Mo (110), bare, reaction IiPr → C9H15N2* + H* (by C-H scission; IiPr = 1,3-diisopropylimidazol-2-ylidene), in-plane cell area 1.12 nm² by r²SCAN+rVV10 → Bader partial charge on the reacting Mo atom in the transition-state structure 0.25 e, Bader partial charge on the reacting C atom in the transition-state structure -0.23 e, Bader partial charge on the reacting H atom in the transition-state structure -0.17 e